Calculated properties

Within GAM, TlHBr (space group Immm) is found to have an energy of formation of -0.7 eV per atom.